When B3-type GaN with Er at 4.17% cation-site occupancy (stress-free, one quasi-random Ga46Er2N48 cell) is calculated with PBEsol (remark: not checked against measurements), the energy referenced to the wurtzite polymorph is 17.1 meV per formula unit.

When *H₂O → *OH + *H on the Al/Sc-terminated Al₃Sc(111) facet is calculated with harmonic transition-state theory on RPBE//rev-vdW-DF2, the log10 of the forward rate constant in s⁻¹ at 200 °C is 5.7, the log10 of the forward rate constant in s⁻¹ at 300 °C is 6.8, the log10 of the forward rate constant in s⁻¹ at 400 °C is 7.6, the log10 of the reverse rate constant in s⁻¹ at 300 °C, per site at unit coverages is -0.5 and the log10 γ at 300 °C, γ = reaction probability per gas-surface collision is -4.6.

We ran r2SCAN (VASP) on Mo_Al at the (111) intrinsic stacking fault in Al (space group Fm-3m) and found that its ΔV_rel at a site remote from the fault plane is -2.5 Å³.

We ran ωB97M-V//ωB97X-D3(BJ) on the gas-phase dissociative electron attachment e⁻ + Ir(hfac) → Ir⁻ + hfac (hfac: hexafluoroacetylacetonato) (remark: not checked against measurements) and found that its thermodynamic energy threshold E_thr at 0 K is 1.95 eV.

When interstitial nitrogen at an intrinsic stacking fault on the (111) plane of Ag (space group Fm-3m) is calculated with r2SCAN (VASP), the Q_Bader(N), lowest-energy fault site is -1.0 e, the minimum N–Ag separation for the most stable site within the fault is 2.204 Å, the Bader charge on N in the bulk-like region far from the fault is -1.0 e, the distance from N to its nearest Ag neighbor in the bulk-like region far from the fault is 2.203 Å and the ΔV_rel at a site remote from the fault plane is 11.5 Å³.

We ran LDA on Hf₀.₅Zr₀.₅O₂:Te (Pca2₁, Te on 12.5% of cation sites) (stress-free, one quasi-random Hf14Zr14Te4O64 cell, single domain, axis 1 the long one and 3 along the polarization as counted from fluorite) (remark: not checked against measurements) and found that its stiffness coefficient C44 is 91 GPa, its stiffness coefficient C55 is 96 GPa and its stiffness coefficient C66 is 120 GPa.

We ran DD-PBE0 on HSE06 geometries on the point defect Sb(Ga) in InGaZnO₄ (space group P2/m) (Ga and Zn ordered in rows, charge +1, spin 1/2, about Cs symmetry, nucleus: O with 1 Sb at 2.02 Å and 3 In at 2.25 to 2.27 Å, 2.02 Å from the atom with the most spin) (remark: this charge is never the stable one) and found that its ¹⁷O hyperfine coupling (Axx + Ayy + Azz)/3 is -89.8 MHz, its anisotropic ¹⁷O hyperfine coupling constant b (A∥ = a + 2b) is -15.1 MHz, its eQV_zz/h at the ¹⁷O nucleus is -3.45 MHz and its spin-up minus spin-down electron count in the atom's Voronoi cell is 0.094 electrons.

When one Rh atom on free-standing monolayer 1H-MoS2 with two S vacancies, one in each face and as close as they can be, at 4% biaxial tension (where it lands, in a periodic sheet of 79 atoms) is calculated with HSE06+rVV10 on r2SCAN+rVV10 geometries, the top filled electronic level, measured from the vacuum level on the side where the atom sits is -6.06 eV and the ε_LUMO relative to E_vac on the atom's side is -5.16 eV.

We ran a collision-limit estimate on r2SCAN-D4//PBE0-D3(BJ) on the gas-phase reaction W(CO)5(PF3) → W(CO)5 + PF3 (remark: not checked against measurements) and found that its upper limit of log10 k∞ (k∞ in s⁻¹) at 200 °C is -1.8, its upper limit of log10 k∞ (k∞ in s⁻¹) at 300 °C is 1.6 and its upper limit of log10 k∞ (k∞ in s⁻¹) at 400 °C is 4.0.

We ran PBEsol on HSE06 geometries on the point defect Cu(Si) in α-quartz SiO₂ (space group P3₂21) (charge +1, spin 2, about C2 symmetry, nucleus: O with 2 Si at 1.59 to 1.63 Å, 4.29 Å from the atom with the most spin, mean of 2 alike) (remark: a lower, rearranged state exists) and found that its ¹⁷O hyperfine coupling (Axx + Ayy + Azz)/3 is -0.18 MHz, its anisotropic ¹⁷O hyperfine coupling constant b (A∥ = a + 2b) is -2.98 MHz, its eQV_zz/h at the ¹⁷O nucleus is -4.69 MHz and its spin-up minus spin-down electron count in the atom's Voronoi cell is 0.081 electrons.

When the formation of MoO₂NCl* and H* from MoO₂(NH)Cl* on the Mo/N-terminated β-Mo₂N(001) slab is calculated with harmonic transition-state theory on RPBE//rev-vdW-DF2 (remark: the program warned about an electronic state), the log10 of the forward rate constant in s⁻¹ at 200 °C is 0.0, the log10 of the forward rate constant in s⁻¹ at 300 °C is 2.3 and the log10 of the forward rate constant in s⁻¹ at 400 °C is 4.0.

We ran HSE06 on r2SCAN geometries on an O atom (bonded to 1 Ga and 3 Zn; 3.68 Å from the defect) at an O vacancy (charge +2; the missing O was bonded to 1 Ga and 3 Zn; nearest metals Ga at 2.1 Å, Zn at 2.2 Å, Zn at 2.2 Å, Zn at 2.2 Å and Ga at 3.0 Å) in amorphous Ga-Zn oxide (Ga:Zn = 1:1) (remark: such values missed their lab check; a learned potential made the glass; includes a lasting rearrangement of the glass) and found that its ¹⁷O quadrupolar coupling constant C_Q is 1.77 MHz.

When the point defect N(O) in monoclinic ZrO₂ (space group P2₁/c) (threefold O site, charge -1, no free-carrier scattering, 1e20 defects/cm³) is calculated with PBEsol (partly with r2SCAN force constants) + T-matrix and Boltzmann transport (remark: the same calculation in r2SCAN missed its lab check on dopants that give free carriers; the host's anharmonic force constants fit less well than usual), the mean phonon-defect scattering rate at 1.5 THz (mass perturbation only) is 0.00030 ns⁻¹, the mean phonon-defect scattering rate at 2 THz (mass perturbation only) is 0.0010 ns⁻¹, the mean phonon-defect scattering rate at 3 THz (mass perturbation only) is 0.0079 ns⁻¹, the mean phonon-defect scattering rate at 4 THz (mass perturbation only) is 0.12 ns⁻¹, the mean phonon-defect scattering rate at 6 THz (mass perturbation only) is 0.65 ns⁻¹ and the mean phonon-defect scattering rate at 8 THz (mass perturbation only) is 2.9 ns⁻¹.

We ran rev-vdW-DF2 with HSE06 band edges on the point defect Ag(Sn) in α-SnO (space group P4/nmm) (with the pure elements as reservoirs) (remark: an unsure finite-size correction; not converged with the cell's size; not checked against measurements) and found that its formation energy with the Fermi level at midgap is 1.70 eV and its equilibrium charge state for a mid-gap Fermi level is -1 e.

We ran transition-state theory on rev-vdW-DF2//r2SCAN+rVV10 on the reaction SiCl2(g) + H* → SiHCl2* (insertion in a surface bond) at a surface Si atom on H/Si(001)-(2×1) with one subsurface Ge atom under the active site (2.36 nm² cell) (remark: not checked against measurements) and found that its log10 of the reaction rate per free site in s⁻¹ from the gas at 1 Torr and 400 °C is 0.1, its log10 of the reaction rate per free site in s⁻¹ from the gas at 1 Torr and 600 °C is 0.5, its log10 of the reaction rate per free site in s⁻¹ from the gas at 1 Torr and 800 °C is 0.7, its log10 of the reaction rate per free site in s⁻¹ from the gas at 1 Torr and 1000 °C is 0.9, its log10 k_ads→TS (k in s⁻¹) at 400 °C is 7.5 and its log10 k_ads→TS (k in s⁻¹) at 600 °C is 8.6.

We ran scalar-relativistic MP2 on an isolated N⁰–Pd⁰ atom pair (lowest electronic state found, relative to the separate atoms) (remark: not checked against measurements) and found that its interaction potential at an internuclear distance of 1 Å is 36.00 eV, its interaction potential at an internuclear distance of 1.1 Å is 20.07 eV, its interaction potential at an internuclear distance of 1.2 Å is 10.35 eV, its interaction potential at an internuclear distance of 1.3 Å is 4.395 eV, its interaction potential at an internuclear distance of 1.4 Å is 1.170 eV and its interaction potential at an internuclear distance of 1.5 Å is -0.542 eV.

When the initial uptake of tetrakis(tert-butoxo)hafnium with no inhibitor on bare Cu(111) as against amorphous Ta₂O₅ with 4.7 × 10¹⁴ OH/cm² (precursor at 10 Pa) is calculated with transition-state theory on rev-vdW-DF2//r2SCAN+rVV10 (no better than guessing on published processes) (remark: this method missed its lab check on sticking probabilities; first steps on ideal surfaces, not a film's selectivity; one patch of a glass that a learned potential made; the limits are for a further step that takes 1 s or no time; the slab has a lower form; this approach missed its lab check on selectivity; uptake on Ta2O5 may be too high), the lower bound on log10(r_uptake on Cu(111) / r_uptake on Ta₂O₅) at 250 °C is -7.8, the lower bound on log10(r_uptake on Cu(111) / r_uptake on Ta₂O₅) at 350 °C is -9.7, the log10(uptake rate on Cu(111) / uptake rate on Ta₂O₅) at 250 °C, upper limit is -4.9 and the log10(uptake rate on Cu(111) / uptake rate on Ta₂O₅) at 350 °C, upper limit is -5.4.

We ran LDA on tetragonal (P42/nmc) Hf0.5Zr0.5O2 with Gd on 6.25% of the cation sites and compensating vacancies on 1.56% of the O sites (clamped to the polar phase's (111) plane at -1% biaxial strain, in its own lowest orientation, one quasi-random Hf15Zr15Gd2O63 cell) (remark: not checked against measurements) and found that its mean high-frequency relative permittivity is 5.35.

We ran B3LYP-D4/C-PCM with no outer waters on [Ce(C₄H₄O₆)(H₂O)₆]+ in aqueous media (dodecahedral, doublet, ligand bound by 2 carboxyl O, protonated at alcohol O ×2; ligand, in any protonation state: L-tartrate) and found that its shortest cerium–carboxyl oxygen bond length is 2.442 Å, its maximum Ce–O(carboxyl) bond distance is 2.473 Å, its shortest Ce–Ow bond distance is 2.575 Å and its greatest cerium–oxygen bond length to an aqua ligand is 2.605 Å.

When gaseous SiH3(StBu) (name: (tert-butanethiolato)silane) is calculated with ωB97X-D3(BJ), the zero-point energy EZP is 4.087 eV.

When the dissociation of adsorbed Si₂Cl₆ into 2 adsorbed SiCl₃ on Si-terminated TiSi(210) (b < c < a setting) is calculated with harmonic transition-state theory on RPBE//rev-vdW-DF2 (remark: DFT didn't follow the whole path), the log10 of the reverse rate constant in s⁻¹ at 300 °C, per site at unit coverages is -9.2 and the log10 γ at 300 °C, γ = reaction probability per gas-surface collision is -16.0.

We ran r2SCAN on monoclinic (P21/c) ZrO2 with Ba on 6.25% of the cation sites and compensating vacancies on 3.12% of the O sites (clamped to the polar phase's (001) plane at +2% biaxial strain, in its own lowest orientation, one quasi-random Zr30Ba2O62 cell) (remark: not checked against measurements) and found that its calculated VBM–CBM gap (counting any defect levels) is 4.2 eV.

We ran RPBE on the point defect Pd(Rh) in Rh (space group Fm-3m) (remark: the same calculation in PBEsol missed its lab check) and found that its isotropic elastic dipole (positive for lattice expansion) is 2.0 eV.

We ran HISS on the point defect Hfᵢ in monoclinic HfO₂ (net spin 1 μB at charge +3 and 0 μB at charge +2) (remark: such barriers missed their lab check, and real ones can be far lower) and found that its Eb,n (classical, CC diagram, q = +3 before capture) is 0.58 eV and its Marcus-theory energy barrier to electron capture, initial charge +3 is 0.30 eV.